formula, space group, system, method, remark, result
Ta7B2C6, P-3m1, H_i defect, r2SCAN, -, binding energy for single-H insertion -1.91 eV; ΔV on adding one H atom 2.7 Å^3; Δμ_tot of the cell upon incorporation of a single H atom 0.00 μ_B
Y5Mg24, I-43m, interstitial H, r2SCAN, in a cell of 29 atoms, binding energy for single-H insertion 0.55 eV; ΔV on adding one H atom 1.3 Å^3
ScNiB4, Cmmm, interstitial H, r2SCAN, -, binding energy for single-H insertion -1.11 eV; ΔV on adding one H atom 2.3 Å^3; Δμ_tot of the cell upon incorporation of a single H atom 0.00 μ_B
Hf26N35, C2/m, H_i defect, r2SCAN, -, binding energy for single-H insertion -0.20 eV; ΔV on adding one H atom -0.6 Å^3; Δμ_tot of the cell upon incorporation of a single H atom 0.00 μ_B
ErZrNi, Pnma, interstitial H, BEEF-vdW, 4f moments left out, binding energy for single-H insertion 0.41 eV; ΔV on adding one H atom 0.9 Å^3; Δμ_tot of the cell upon incorporation of a single H atom 0.00 μ_B
PtCuBe2, Fm-3m, H_i defect, MS2, in a cell of 16 atoms, binding energy for single-H insertion -1.24 eV; ΔV on adding one H atom 3.7 Å^3
Pd4Zn3Si, Im-3m, H_i defect, r2SCAN, in a cell of 8 atoms, binding energy for single-H insertion -0.59 eV; ΔV on adding one H atom 6.1 Å^3
Mg2SnSiN4, I-42m, H_i defect, r2SCAN, "in a cell of 16 atoms, may include the filling of a band", binding energy for single-H insertion -1.80 eV
ScV2Al20, Fd-3m, H_i defect, r2SCAN, -, binding energy for single-H insertion -0.67 eV; ΔV on adding one H atom 3.7 Å^3; Δμ_tot of the cell upon incorporation of a single H atom 0.00 μ_B
Tb4Y12As15Te, Im-3m, H_i defect, r2SCAN+rVV10, 4f moments left out, binding energy for single-H insertion -0.82 eV; ΔV on adding one H atom 2.3 Å^3; Δμ_tot of the cell upon incorporation of a single H atom 0.00 μ_B
NiBe, Pm-3m, interstitial H, r2SCAN, -, binding energy for single-H insertion -0.87 eV; ΔV on adding one H atom 3.6 Å^3; Δμ_tot of the cell upon incorporation of a single H atom 0.00 μ_B
NiCu2Al3, R-3m, H_i defect, r2SCAN, -, binding energy for single-H insertion -0.45 eV; ΔV on adding one H atom 1.8 Å^3; Δμ_tot of the cell upon incorporation of a single H atom 0.00 μ_B
TiAl3, I4/mmm, H_i defect, r2SCAN, -, binding energy for single-H insertion -0.23 eV; ΔV on adding one H atom 1.7 Å^3; Δμ_tot of the cell upon incorporation of a single H atom 0.00 μ_B
Hf2Ti7VN10, Pm, H_i defect, r2SCAN, -, binding energy for single-H insertion -2.10 eV; ΔV on adding one H atom 4.3 Å^3; Δμ_tot of the cell upon incorporation of a single H atom 0.04 μ_B
YScMg14, Cm, H_i defect, r2SCAN, -, binding energy for single-H insertion 1.07 eV; ΔV on adding one H atom 0.8 Å^3; Δμ_tot of the cell upon incorporation of a single H atom 1.07 μ_B
monoclinic Nb6C5, -, H_i defect, r2SCAN, -, binding energy for single-H insertion 0.05 eV; ΔV on adding one H atom 0.1 Å^3; Δμ_tot of the cell upon incorporation of a single H atom 0.00 μ_B